Calculated properties

## L10 PtPd, neutral antisite Pt on the Pd sublattice, 32-atom cell
r²SCAN results
average displacement of first-nearest-neighbor atoms away from the defect site: 0.002 angstrom
maximum host-atom displacement Δr_max: 0.011 angstrom

## Bi3Cu4SbS8 in Pm
PET-OMAD-S (machine-learned potential) results
compression modulus: 58 GPa